Computed values

CAM-B3LYP predicts that ScAlTe₃ (R3̄, No. 148) (remark: doubtful: it includes the strain energy of another functional's geometry) has an excess enthalpy over a mechanical mixture of R3̄ Sc₂Te₃ and R3̄ Al₂Te₃ of 47.05 meV per atom. optB88-vdW predicts that ScAl3Te6 (R3) (remark: doubtful: it includes the strain energy of another functional's geometry) has an excess enthalpy over a mechanical mixture of R3̄ Sc₂Te₃ and R3̄ Al₂Te₃ of 27.86 meV per atom.